tetragonal (P42/nmc) ZrO2 with Ag on 6.25% of the cation sites and compensating vacancies on 4.69% of the O sites, stress-free, one quasi-random Zr30Ag2O61 cell | r2SCAN+rVV10 (remark: not checked against measurements) | shortest edge of the pseudocubic cell 5.099 Å | middle edge of the pseudocubic cell 5.107 Å | longest edge of the pseudocubic cell 5.168 Å
gaseous ZrCpCl3, partial pressure 10 Pa in 100 Pa of N2 | unimolecular rate theory on ωB97M-V//PBE0-D3(BJ) (remark: this method missed its lab check on main-group rates) | log10 of an upper bound on the total one-step unimolecular decomposition rate in s⁻¹ (100 °C) -38.5 | log10 of an upper bound on the total one-step unimolecular decomposition rate in s⁻¹ (200 °C) -26.3 | log10 of an upper bound on the total one-step unimolecular decomposition rate in s⁻¹ (300 °C) -18.4 | log10 of an upper bound on the total one-step unimolecular decomposition rate in s⁻¹ (400 °C) -12.9 | temperature at which an upper bound on the total one-step unimolecular decomposition rate reaches 0.01 s⁻¹ 755 °C
alpha-quartz O2Si, arsenic substitutional on silicon, charge -1, atom: As with 4 O at 1.83 to 1.94 Å, part of the defect | HSE06 ΔSCF on r2SCAN geometries (remark: such values missed their lab check) | core-level As 3d binding-energy shift (relative to As on Si's site at charge +1) -4.82 eV
bixbyite In2O3 [Ia-3, cubic], germanium substitutional on indium, In site with S6 symmetry, charge state +1, free-carrier scattering neglected, defect concentration 1 × 10²⁰ cm⁻³ | HSE06 (partly with r2SCAN force constants) + T-matrix and Boltzmann transport (remark: the same calculation in r2SCAN missed its lab check on dopants that give free carriers; the defect's scattering is probably a little low) | reduction of the lattice thermal conductivity at 300 K 4.2 % | added thermal resistivity at 300 K 3.4 m K/kW